Simulation summary

1. BaZrO3(110)/Mg2GeO4(110) junction: r2SCAN+rVV10 with HSE06 band edges valence band offset of BaZrO3 with respect to Mg2GeO4 0.37 eV, conduction band offset of BaZrO3 with respect to Mg2GeO4 -0.20 eV
2. Cs2ZrCl6(110)/tetragonal GeO2(100) junction: r2SCAN+rVV10 with HSE06 band edges valence band offset of Cs2ZrCl6 with respect to GeO2 1.44 eV, conduction band offset of Cs2ZrCl6 with respect to GeO2 2.62 eV
3. Ba2In2O5(100)/tetragonal GeO2(110) junction: r2SCAN+rVV10 with HSE06 band edges valence band offset of Ba2In2O5 with respect to GeO2 3.09 eV, conduction band offset of Ba2In2O5 with respect to GeO2 1.52 eV
4. ScAlN2(010) [wurtzite (10-10)]/Ca4Sb2O(001) junction: r2SCAN+rVV10 with HSE06 band edges valence band offset of ScAlN2 with respect to Ca4Sb2O -2.00 eV, conduction band offset of ScAlN2 with respect to Ca4Sb2O 0.84 eV